According to r2SCAN, Sr2Ru7O18 (P-1) has a second-order elastic constant C45 of 4.2 GPa, a second-order elastic constant C46 of -4.1 GPa and a second-order elastic constant C56 of 11.2 GPa.
According to r2SCAN+U, CaMn2SnO6 (R3) has a second-order elastic constant C11 of 287 GPa, a second-order elastic constant C12 of 138 GPa, a second-order elastic constant C13 of 87.8 GPa, a second-order elastic constant C33 of 184 GPa, a second-order elastic constant C44 of 60.8 GPa and a second-order elastic constant C14 of 7.9 GPa.
At the r2SCAN level, NiAuF (Cmc21) shows a second-order elastic constant C11 of 162 GPa, a second-order elastic constant C12 of 70.1 GPa, a second-order elastic constant C13 of 46.5 GPa, a second-order elastic constant C22 of 134 GPa, a second-order elastic constant C23 of 52.7 GPa and a second-order elastic constant C33 of 115 GPa.
According to r2SCAN+rVV10, RbBaPS4 (Pnma) has a second-order elastic constant C11 of 32.5 GPa, a second-order elastic constant C12 of 7.5 GPa, a second-order elastic constant C13 of 24.2 GPa, a second-order elastic constant C22 of 60.6 GPa, a second-order elastic constant C23 of 13.8 GPa and a second-order elastic constant C33 of 38.7 GPa.
According to r2SCAN, U2RhIn8 (P4/mmm) has a second-order elastic constant C11 of 137 GPa, a second-order elastic constant C12 of 45.1 GPa, a second-order elastic constant C13 of 47.6 GPa, a second-order elastic constant C33 of 134 GPa, a second-order elastic constant C44 of 46.7 GPa and a second-order elastic constant C66 of 45.3 GPa.
According to r2SCAN, Dy5(BO3)2F9 (C2/c) has a second-order elastic constant C11 of 166 GPa, a second-order elastic constant C12 of 94.0 GPa, a second-order elastic constant C13 of 76.6 GPa, a second-order elastic constant C22 of 226 GPa, a second-order elastic constant C23 of 117 GPa and a second-order elastic constant C33 of 270 GPa.
At the r2SCAN+rVV10 level, C9H10Br3NO (P-1) shows a second-order elastic constant C11 of 19.3 GPa, a second-order elastic constant C12 of 7.0 GPa, a second-order elastic constant C13 of 10.0 GPa, a second-order elastic constant C22 of 30.2 GPa, a second-order elastic constant C23 of 6.6 GPa and a second-order elastic constant C33 of 29.3 GPa.
According to r2SCAN+U+rVV10, Na2MnCl6 (R-3) has a second-order elastic constant C15 of 3.0 GPa.
At the r2SCAN level, Sr3Au4Zn2In2 (P-3m1) shows a second-order elastic constant C11 of 82.5 GPa, a second-order elastic constant C12 of 51.6 GPa, a second-order elastic constant C13 of 38.4 GPa, a second-order elastic constant C33 of 50.7 GPa, a second-order elastic constant C44 of 15.1 GPa and a second-order elastic constant C14 of 1.4 GPa.
According to r2SCAN, Sc5Hf3 (Pmm2) has a second-order elastic constant C44 of 43.5 GPa, a second-order elastic constant C55 of 38.9 GPa and a second-order elastic constant C66 of 43.6 GPa.
According to r2SCAN, SrPt2O4 (P-1) has a second-order elastic constant C45 of 11.1 GPa, a second-order elastic constant C46 of 3.6 GPa and a second-order elastic constant C56 of 5.7 GPa.
At the r2SCAN level, CaY15O24 (C2) shows a second-order elastic constant C44 of 67.2 GPa, a second-order elastic constant C55 of 44.4 GPa, a second-order elastic constant C66 of 66.2 GPa, a second-order elastic constant C15 of 0.4 GPa, a second-order elastic constant C25 of -1.8 GPa and a second-order elastic constant C35 of 2.8 GPa.
At the r2SCAN+U level, MgMn3O(PO4)3 (P21/m) shows a second-order elastic constant C46 of 1.2 GPa.
According to r2SCAN, Ag2AuZn2 (C2/m) (remark: elastically unstable) has a second-order elastic constant C11 of 179 GPa, a second-order elastic constant C12 of 63.9 GPa, a second-order elastic constant C13 of 94.3 GPa, a second-order elastic constant C22 of 167 GPa, a second-order elastic constant C23 of 107 GPa and a second-order elastic constant C33 of 132 GPa.
At the r2SCAN level, EuAg2Si2 (I4/mmm) shows a second-order elastic constant C11 of 147 GPa, a second-order elastic constant C12 of 36.9 GPa, a second-order elastic constant C13 of 61.9 GPa, a second-order elastic constant C33 of 156 GPa, a second-order elastic constant C44 of 60.0 GPa and a second-order elastic constant C66 of 42.3 GPa.
According to r2SCAN, Ni2InSeS2 (Cc) has a second-order elastic constant C11 of 112 GPa, a second-order elastic constant C12 of 53.3 GPa, a second-order elastic constant C13 of 46.0 GPa, a second-order elastic constant C22 of 106 GPa, a second-order elastic constant C23 of 29.1 GPa and a second-order elastic constant C33 of 109 GPa.
At the r2SCAN level, Hf2Co4Ga3 (C2/m) shows a second-order elastic constant C11 of 258 GPa, a second-order elastic constant C12 of 105 GPa, a second-order elastic constant C13 of 79.0 GPa, a second-order elastic constant C22 of 277 GPa, a second-order elastic constant C23 of 76.5 GPa and a second-order elastic constant C33 of 286 GPa.
At the r2SCAN level, K2Ca4USi4O16 (P-1) shows a second-order elastic constant C11 of 135 GPa, a second-order elastic constant C12 of 48.1 GPa, a second-order elastic constant C13 of 30.5 GPa, a second-order elastic constant C22 of 147 GPa, a second-order elastic constant C23 of 51.2 GPa and a second-order elastic constant C33 of 147 GPa.
According to r2SCAN+rVV10, AgSn3Se4 (Cmmm) has a second-order elastic constant C44 of 16.3 GPa, a second-order elastic constant C55 of 39.4 GPa and a second-order elastic constant C66 of 15.1 GPa.
According to r2SCAN, AuIrS2 (P63/mmc) has a second-order elastic constant C11 of 179 GPa, a second-order elastic constant C12 of 72.8 GPa, a second-order elastic constant C13 of 97.1 GPa, a second-order elastic constant C33 of 337 GPa and a second-order elastic constant C44 of 20.2 GPa.
At the r2SCAN+rVV10 level, HgSnSe (Cmcm) shows a second-order elastic constant C11 of 42.2 GPa, a second-order elastic constant C12 of 24.3 GPa, a second-order elastic constant C13 of 18.8 GPa, a second-order elastic constant C22 of 26.8 GPa, a second-order elastic constant C23 of 13.6 GPa and a second-order elastic constant C33 of 81.6 GPa.
At the r2SCAN+rVV10 level, ordered InAs0.5P0.5 (I-42d) shows a second-order elastic constant C11 of 92.0 GPa, a second-order elastic constant C12 of 51.8 GPa, a second-order elastic constant C13 of 51.9 GPa, a second-order elastic constant C33 of 91.8 GPa, a second-order elastic constant C44 of 42.0 GPa and a second-order elastic constant C66 of 41.8 GPa.
At the r2SCAN level, ScRh6Al5 (Cmmm) shows a second-order elastic constant C44 of 110 GPa, a second-order elastic constant C55 of 108 GPa and a second-order elastic constant C66 of 100 GPa.
At the r2SCAN level, SrPd3Si2 (Imma) shows a second-order elastic constant C11 of 234 GPa, a second-order elastic constant C12 of 89.6 GPa, a second-order elastic constant C13 of 101 GPa, a second-order elastic constant C22 of 163 GPa, a second-order elastic constant C23 of 81.2 GPa and a second-order elastic constant C33 of 180 GPa.
At the r2SCAN level, LaRuSn2 (Cmcm) shows a second-order elastic constant C44 of 44.2 GPa, a second-order elastic constant C55 of 76.3 GPa and a second-order elastic constant C66 of 32.6 GPa.
At the r2SCAN+U level, CoV3(PO4)6 (P1) shows a second-order elastic constant C24 of -7.2 GPa, a second-order elastic constant C25 of -3.4 GPa, a second-order elastic constant C26 of 0.7 GPa, a second-order elastic constant C34 of 0.9 GPa, a second-order elastic constant C35 of -1.0 GPa and a second-order elastic constant C36 of -0.6 GPa.
At the r2SCAN+rVV10 level, La3AuSiSe7 (P63) shows a second-order elastic constant C11 of 102 GPa, a second-order elastic constant C12 of 35.7 GPa, a second-order elastic constant C13 of 41.1 GPa, a second-order elastic constant C33 of 104 GPa and a second-order elastic constant C44 of 29.7 GPa.
According to r2SCAN, TmMoO4Cl (C2/m) has a second-order elastic constant C11 of 164 GPa, a second-order elastic constant C12 of 47.9 GPa, a second-order elastic constant C13 of 71.8 GPa, a second-order elastic constant C22 of 170 GPa, a second-order elastic constant C23 of 28.5 GPa and a second-order elastic constant C33 of 133 GPa.
According to r2SCAN, Sc6PdP2S3 (C2/m) has a second-order elastic constant C11 of 200 GPa, a second-order elastic constant C12 of 44.5 GPa, a second-order elastic constant C13 of 51.9 GPa, a second-order elastic constant C22 of 175 GPa, a second-order elastic constant C23 of 80.6 GPa and a second-order elastic constant C33 of 168 GPa.
At the r2SCAN level, La6Ru2RhAu (R3) shows a second-order elastic constant C15 of 3.1 GPa.
At the r2SCAN+rVV10 level, C2H10F10N2Np2 (C2/c) shows a second-order elastic constant C46 of 4.8 GPa.
At the r2SCAN level, Al3O4F (Cc) shows a second-order elastic constant C46 of -2.0 GPa.